## RhPt2Ni2Al5 [P4/mmm], (110) surface, 6.2 Å film
PET-OMat-S (machine-learned potential) results
surface energy γ: 1.4 J/m^2

## trigonal TaW2MoP4 [P3m1, no. 156]
r2SCAN results
lattice constant a: 3.253 Å
length of lattice vector c: 12.88 Å

## monoclinic RuPSe [P2_1/c, no. 14]
r2SCAN+D3(BJ)-ATM results
formation energy from the elements: -0.6 eV atom⁻¹

## beta-cristobalite silica [I-42d, no. 122], Fe_Si, substituted fraction x = 1/8
r2SCAN results
remark: doubtful
computed maximum gap around the Fermi energy: 2.484 eV
measured: undoped SiO2 (quartz, P3121): band gap = 9.0 eV (approximate)

## orthorhombic Cd2SnO4 (cadmium stannate) [Pbam, no. 55], As_Cd, substituted fraction x = 1/8
r2SCAN+rVV10 results
computed maximum gap around the Fermi energy: 1.136 eV
computed gap between the highest occupied and lowest unoccupied levels: 0.000 eV

## Hf3Zr4CN6 [P1]
r2SCAN results
lattice constant a: 3.233 Å
b-axis length: 5.614 Å
length of lattice vector c: 9.722 Å

## HfRuSi [Pnma], (100) surface, 9.5 Å film
PBEsol results
computed bandgap: 0.0 eV

## ZrNbN2 [P63mc]
HSE06 results
N(E) within ~0.4 eV of EF: 0.339 states/eV per atom

## Sc2ZrGa2 [P4/mbm], (100) surface, 11.4 Å film
PBEsol results
computed bandgap: 0.0 eV

## monoclinic CdSbP [C2, no. 5], (1 0 0) surface, 4.4 Å thick
r2SCAN results
ionization potential (IP): 4.7 eV

## Pt4NiAg [P4/mmm]
MACE-MPA-0 (machine-learned potential) results
formation energy from the elements: 0.0 eV atom⁻¹

## trigonal Al3GaS4F4 [P3m1, no. 156]
PBEsol+D3(BJ) results
remark: doubtful: it includes the strain energy of another functional's geometry
E_mix (ref. GaSF and AlSF, both P3m1): 2.346 meV/atom